## SrCuAgSnSSe3 (P1)
PBEsol results
remark: without LO-TO splitting
highest-frequency Γ mode without LO–TO splitting: 332 cm⁻¹

## LiNbO3-type zinc metatitanate (No. 161), under uniaxial strain of -4.5% in the [0001] direction
r2SCAN+D3(BJ)-ATM results
remark: without LO-TO splitting
highest-frequency Γ mode without LO–TO splitting: 797 cm⁻¹

## Mg2LaTaO6 (No. 148)
CAM-B3LYP results
remark: without LO-TO splitting
highest-frequency Γ mode without LO–TO splitting: 795 cm⁻¹

## Pb2CdI6 (P-31m)
PET-OMAD-S+D3(BJ) (machine-learned potential) results
remark: without LO-TO splitting
highest-frequency Γ mode without LO–TO splitting: 123 cm⁻¹